Simulation summary

At the r2SCAN level, the (110) surface of Al2CS in I-42d (slab thickness = 10.6 Å) shows a CBM depth below vacuum of 3.58 eV. According to HSE06, an arsenic dopant on a germanium site (As_{Ge}) in SrRh2SiGe in I4mm (on 1 of 5 sublattice sites) has a substitution energy of -0.22 eV. At the PBEsol level, a neutral vacant germanium site (Va_{Ge}) (site 5 of 5) in SnGe5 in P-3m1 (36-atom host supercell) shows an electronic DOS in a window of about ±0.4 eV centered on the Fermi energy of 0.224 states/eV per atom. At the r2SCAN+rVV10 level, a cobalt dopant on a nickel site (Co_{Ni}) in IrNi3Si4 in R3 (on 1 of 12 sublattice sites) shows an electronic DOS in a window of about ±0.4 eV centered on the Fermi energy of 0.266 states/eV per atom. According to TASK, a (001) film of CoNi2Al2 (about 7 Å thick (on the ordered crystal's own axes), with Pt for the outermost Ni) has a vacuum work function of 5.02 eV. According to PBEsol, a thin (001)-oriented layer of Ni2AuCu8 (~11 Å thick, indexed on the ordered crystal's axes, outermost Cu replaced by Li) has an average nearest-neighbor distance ⟨dNN⟩ of 2.454 angstrom, a separation of the outermost nuclei along the surface normal of 10.94 angstrom and a nearest-neighbour separation between a substitutional atom and the host film of 2.639 angstrom. At the r2SCAN level, a palladium dopant on a ruthenium site (Pd_{Ru}) in RuAl2 in I4/mmm (on 1 of 16 sublattice sites) shows a substitution energy of 0.80 eV. According to r2SCAN, VFeF6 in R-3 has a calculated largest gap near EF of 1.900 eV. According to r2SCAN, BaCu2Al in R-3m has a calculated VBM–CBM gap of 0.00 eV. At the OFR2 level, Nb2CuAl3 in P63/mmc shows an electronic DOS in a window of about ±0.4 eV centered on the Fermi energy of 0.350 states/eV per atom. At the r2SCAN level, ordered GaAs0.8Sb0.2 in I-4 shows a calculated direct gap Eg,dir of 0.789 eV. According to r2SCAN, O substituting for N in Sr2RhAuN in P4/mmm (1 in 6) has an electronic DOS in a window of about ±0.4 eV centered on the Fermi energy of 0.375 states/eV per atom. According to HSE06, BaPdO3 in C2/m has a volume of 14.9 A^3/atom. At the r2SCAN+D3(BJ)-ATM+SOC level, the (001) surface of La2GaN3 in C2/c (17.8 Å film) shows a surface energy of 1.54 J m⁻². According to r2SCAN, a neutral calcium antisite on the strontium site (Ca_{Sr}) in SrCaAuSi3 in Fmmm (24-atom host supercell) has an electronic DOS in a window of about ±0.4 eV centered on the Fermi energy of 0.192 states/eV per atom. According to HSE06, a neutral lanthanum interstitial (La_{i}) in La8Ir3Te4Se in R-3m (32-atom host supercell) has an electronic DOS in a window of about ±0.4 eV centered on the Fermi energy of 0.553 states/eV per atom. At the r2SCAN level, Sr2Mg2Zn3AuGa4 in Cm shows a ΔEf of -0.42 eV atom⁻¹. According to MS2, a cadmium dopant on a tin site (Cd_{Sn}) (site 2 of 3) in Mg4Pd2Sn5 in P2/m (on 1 of 15 sublattice sites) (remark: doubtful: it includes the strain energy of another functional's geometry) has a substitution energy of 0.02 eV. At the r2SCAN+D3(BJ) level, SrZnBiF in P4/nmm (remark: doubtful: the gap is so narrow that the bands may be crossed or inverted) shows a calculated VBM–CBM gap of 0.11 eV. At the SevenNet-l3i5 (machine-learned potential) level, Fe7InN2 in Fm-3m shows an isotropic shear modulus μ (Hill approximation) of 59.28 GPa, an aggregate Young's modulus Y (VRH) of 165.2 GPa, a C11 of 352.6 GPa, a C12 of 210.5 GPa, a C44 of 52.52 GPa and a Poisson's ratio (Voigt–Reuss–Hill average) of 0.393. According to N12, the (101) surface of scheelite-type YVO4 in I41/a (slab thickness = 4.6 Å) (remark: doubtful: it includes the strain energy of another functional's geometry) has a surface energy of 0.57 J m⁻². According to r2SCAN+rVV10, MnSbTe in P3m1 has a ΔEf of -0.17 eV atom⁻¹. According to rVV10, a neutral vacant oxygen site (Va_{O}) (next to 2 Sn and 2 Zn) in Sn2ZnO3 in Pmmn (24-atom host supercell, chemical potentials taken from the elemental phases) has an energy of formation of 3.58 eV. At the r2SCAN level, a (100) film of Ir4Al (about 9 Å thick ({310} on the underlying cubic axes), with Pt for the outermost Ir) shows an electronic DOS in a window of about ±0.2 eV centered on the Fermi energy of 0.773 states/eV per atom. According to PBEsol, the (010) surface of Hf2MoPtSi2 in Pmn21 (slab thickness = 13.4 Å) has a calculated VBM–CBM gap of 0.00 eV. At the HSE06 level, the (010) surface of Pd3Ag2Sn in Cmmm (12.3 Å film) shows a calculated VBM–CBM gap of 0.00 eV. According to rVV10, ZrTi2SnSe8 in C2/m has an electronic DOS in a window of about ±0.4 eV centered on the Fermi energy of 0.340 states/eV per atom. According to vdW-DF-cx, Nb2Sn3S10 in C2/m (remark: doubtful: it includes the strain energy of another functional's geometry) has a ΔEf of -0.74 eV atom⁻¹. At the r2SCAN+SOC level, a tin dopant on an antimony site (Sn_{Sb}) in YGa2Sb in P4/mmm (on 1 of 8 sublattice sites) shows an electronic DOS in a window of about ±0.4 eV centered on the Fermi energy of 0.357 states/eV per atom. At the r2SCAN+rVV10 level, a neutral S vacancy (next to 3 Mn) in TaMn2S6 in C2/m (27-atom cell) shows an average outward movement of the atoms coordinating the defect site of 0.133 angstrom and a max. displacement of host atoms of 0.149 angstrom. According to PBEsol, Ti3Ir2CoIn2Al in Amm2 has a volume of 15.5 A^3/atom. At the r2SCANh level, In4Al7GeP12 in P1 (middle dopant–dopant configuration) shows a calculated largest gap near EF of 1.230 eV and a calculated E_gap (HOMO-LUMO) of 0.801 eV.